* Hf4SiC2S in P-6m2: DFT-PBEsol DOS within ~0.2 eV of EF 0.320 states/eV per atom, GH 123.9 GPa, Hill-averaged Young's modulus 302.1 GPa, c11 314.9 GPa, c12 92.14 GPa, c13 117.7 GPa